r2SCAN+rVV10 gives the band of the Si-H stretch of SiH2 bonded to N and O (the higher in wavenumber of 2 such; one mode per cell) at the reacting site before the step O-SiH2(NHtBu)* + H2O → O-SiH2(OH)* + tBuNH2 (earlier: SiH2(NHtBu)2 binds at O-H and loses NHtBu as tBuNH2) on amorphous InGaZnO4 with 6.9 OH per nm² (1.2 nm² cell) (remark: one small patch, and a learned potential made the glass) a mean length of the stretching bonds of 1.477 Å and a Cartesian force constant between the bond's two atoms (along the bond) of 16.8 eV/Å². rev-vdW-DF2 gives the band of the antisymmetric N-C stretch of CH3 bonded to N (one mode per cell) at the reacting site after the step SiMe3(NMe2) → SiMe3* + NMe2* on bare Al(111) surface (1.1 nm² cell) (remark: the product may have lower forms) a mean length of the stretching bonds of 1.452 Å. r2SCAN+rVV10 gives the band of the symmetric N-C stretch of CH3 bonded to N (one mode per cell) at the reacting site after the step SiMe3(NMe2) → SiMe3* + NMe2* on bare Mo(110) (1.1 nm² cell) (remark: the product may have lower forms) a mean length of the stretching bonds of 1.468 Å and a Cartesian force constant between the bond's two atoms (along the bond) of 17.7 eV/Å². rev-vdW-DF2 predicts that the band of the symmetric Sn-N stretch of N bonded to two C and Sn (mixed with the skeletal bend at N bonded to two C and Sn; one mode per cell) at the reacting site after the step O-SiMe3* + Sn(NMe2)4 → O-Sn(NMe2)3* + SiMe3(NMe2) (earlier: SiMe3(NMe2) binds at O-H and loses NMe2 as HNMe2) on α-cristobalite SiO$_{2}$(101) with a single-silanol density of 4.9 nm⁻² (1.6 nm² cell) (remark: the product may have lower forms) has a mean length of the stretching bonds of 2.073 Å. r2SCAN+rVV10 predicts that the band of the symmetric Ti-F stretch of F bonded to two Ti (mixed with the motion of the slab's own bonds; 6 modes per cell) on fluorinated rutile TiO2(110), with 5.2 terminal F and 5.2 bridging F per nm² (1.1 nm² cell) (remark: one of several forms of this termination) has a mean length of the stretching bonds of 1.973 Å and a Cartesian force constant between the bond's two atoms (along the bond) of 5.2 eV/Å². r2SCAN+rVV10 gives the band of the antisymmetric Ru-N stretch of N bonded to two C and two Ru (mixed with the skeletal bend at N bonded to two C and two Ru; one mode per cell) at the reacting site after the step NMe2* → MeN=CH2* + H* (earlier: NMe2 is adsorbed alone) on bare Ru(0001) surface (1.0 nm² cell) (remark: the product may have lower forms) a mean length of the stretching bonds of 2.098 Å, a Cartesian force constant between the bond's two atoms (along the bond) of 7.0 eV/Å² and a share of the named motion in the band of 66 %. r2SCAN+rVV10 predicts that the band of the C-H stretch of CH bonded to two C and Ru (the higher in wavenumber of 2 such; 2 modes per cell) at the reacting site after the step Ru(chd)(CO)3 → Ru(chd)(CO)2* + CO (chd = 1,3-cyclohexadiene) on β-Si$_{3}$N$_{4}$(0001) surface terminated with 6.0 NH$_{2}$ and 6.0 NH per nm² (1.5 nm² cell) (remark: the product may have lower forms) has a mean length of the stretching bonds of 1.085 Å and a Cartesian force constant between the bond's two atoms (along the bond) of 32.5 eV/Å². rev-vdW-DF2 predicts that the band of the Hf-N stretch of N bonded to two C and Hf (3 modes per cell) at the reacting site after the step O-H* + Hf(NEtMe)4 → O-Hf(NEtMe)3* + HNEtMe on 2×1-reconstructed (100) face of silicon with each row consisting of identically oriented OH–Si–Si–H dimers (1.2 nm² cell) (remark: the product may have lower forms) has a mean length of the stretching bonds of 2.045 Å. DFT-PBEsol gives the band of the C-C stretch of CH3 bonded to C (mixed with the bend of OH bonded to two Al; twist of CH2 bonded to C and Ru; the higher in wavenumber of 2 such; one mode per cell) at the reacting site after the step Ru(dmbd)(CO)3 → Ru(dmbd)(CO)2* + CO (dmbd = 2,3-dimethylbutadiene) on hydroxylated alpha-Al$_{2}$O$_{3}$ (0001) carrying 15.3 × 10¹⁴ bridging OH/cm² (1.4 nm² cell) (remark: the product may have lower forms) a mean length of the stretching bonds of 1.497 Å. rev-vdW-DF2 gives the band of the symmetric Ge-B stretch of BH2 bonded to two Ge (one mode per cell) at the reacting site after the step B2H6(g) → BH3* + BH3(g) (at the two atoms of one dimer (bare Ge and bare Ge)) on (001) face of germanium (2×1 structure, rest of the surface covered with H) (2.6 nm² cell) (remark: the product may have lower forms) a mean length of the stretching bonds of 2.206 Å. DFT-PBEsol predicts that the band of the O-H stretch of OH bonded to Si (2 modes per cell) at the reacting site before the step O-H* + Hf(NMe2)4 → O-Hf(NMe2)3* + HNMe2 on Si$_{0.5}$Ge$_{0.5}$(100) with each dimer bearing OH at its Si end and H at its Ge end, on alternating sides from dimer to dimer along the row (1.2 nm² cell) (remark: one random arrangement of the alloy) has a mean length of the stretching bonds of 0.973 Å. DFT-PBEsol gives the band of the Hf-O stretch of O bonded to Hf and Si (the higher in wavenumber of 2 such; one mode per cell) at the reacting site after the step O-H* + SiH3(NSi2H6) → O-SiH3* + disilazane on hydroxylated m-HfO$_{2}$(-111) with 2.3 terminal and 2.3 bridging OH groups per nm² (1.3 nm² cell) (remark: the product may have lower forms) a mean length of the stretching bonds of 2.031 Å. r2SCAN+rVV10 predicts that the band of the antisymmetric Mo-O stretch of O bonded to Mo (one mode per cell) at the reacting site after the step O-H* + MoO2Cl2 → O-MoO2Cl* + HCl on TiN(111), with a full layer of O in the places of the next N, and H on one O in three (0.9 nm² cell) (remark: an idealized termination; the product may have lower forms) has a mean length of the stretching bonds of 1.703 Å and a Cartesian force constant between the bond's two atoms (along the bond) of 45.4 eV/Å². rev-vdW-DF2 gives the band of the Hf-O stretch of OH bonded to Hf and In (mixed with the In-O stretch of OH bonded to Hf and In; one mode per cell) at the reacting site after the step O-H* + HfCl4 → O-HfCl3* + HCl on hydroxylated bixbyite In2O3(111), with 3.4 bridging OH per nm² (1.8 nm² cell) (remark: the product may have lower forms) a mean length of the stretching bonds of 2.143 Å. rev-vdW-DF2 predicts that the band of the O-H stretch of weakly hydrogen-bonded OH bonded to Al and Mo (one mode per cell) at the reacting site after the step O-H* + MoO2Cl2 → O-MoO2Cl* + HCl on AlN(10-10) fully covered with Al–OH and N–H groups (one adsorbate per top-layer Al or N) (0.9 nm² cell) (remark: the product may have lower forms) has a mean length of the stretching bonds of 0.980 Å. DFT-PBEsol gives the band of the C-H stretch of CH3 bonded to N (the higher in wavenumber of 2 such; 2 modes per cell) at the reacting site after the step SiMe3* → SiMe2* + Me* (earlier: SiMe3(NMe2) dissociates at its bond to NMe2) on bare Ir(111) surface (1.0 nm² cell) (remark: the product may have lower forms) a mean length of the stretching bonds of 1.107 Å.